DFT results

When SnSi3Ge4 (R3m, no. 160) (-2.4% biaxial strain in the (10-10) plane) is calculated with LDA, the lattice constant a is 4.008 Å, the lattice constant c is 38.27 Å, the density is 4.714 g/cm³, the mean distance to the nearest neighbour is 2.371 Å, the shortest distance from Si to its first shell of neighbours is 2.329 Å and the longest distance from Si to its first shell of neighbours is 2.416 Å.
We ran MACE-MPA-0 (machine-learned potential) on strontium lanthanum gallate (I4mm, no. 107) and found that its lowest optical phonon at the zone centre (negative if imaginary) is 73.82 cm⁻¹.
We ran PET-OMat-S+D3(BJ) (machine-learned potential) on InGaSeTe (R3m, no. 160) and found that its lowest optical phonon at the zone centre (negative if imaginary) is 39.07 cm⁻¹.
We ran r2SCAN on Re3Mn3In2C2 (P4mm) (remark: not the ground state) and found that its net magnetic moment is 1.11 μB per atom.
When Cd2HgZnS4 (P3m1, no. 156) (P3m1 order with 30% unlike pairs) is calculated with GLLB-SC, the hole mass (harmonic mean over directions) is 0.390 m_e.
We ran PBEsol on RuCoPdNi (Pmmm, no. 47) and found that its density of states within about 0.2 eV of the Fermi level is 1.435 states/eV per atom, its mean Fermi velocity is 2.459 10⁵ m/s, its spin polarisation near the Fermi level is -14.46 % and its largest spin moment on one atom is 1.832 μB.
We ran PBEsol on TaReSi (Ima2, no. 46) (+0.5% biaxial strain in the (100) plane) and found that its volume is 14.8 Å³ per atom.
When Sc4AlN5 (R-3m) is calculated with r2SCAN (remark: doubtful: it includes the strain energy of another functional's geometry), the formation energy is -2.01 eV per atom.
We ran PBE on RhPtPb4 (I422) (+6.75% shear strain between [001] and [110]) and found that its mean distance to the nearest neighbour is 2.926 Å, its shortest distance from Pb to its first shell of neighbours is 2.906 Å and its longest distance from Pb to its first shell of neighbours is 3.825 Å.
We ran WC on SrZrCo4As4 (C2/m, no. 12) (spins ferromagnetic) (remark: doubtful: it includes the strain energy of another functional's geometry) and found that its formation energy is -0.55 eV per atom.
We ran SCAN on GaInAsBi (R3m, no. 160) (remark: doubtful: it includes the strain energy of another functional's geometry) and found that its formation energy is -0.15 eV per atom.
When TiAu2 (I4/mmm, no. 139) (on the lattice of ScAu2) is calculated with PBEsol, the mean distance to the nearest neighbour is 2.864 Å and the mean distance from the Ti site to its 10 nearest neighbours is 2.874 Å.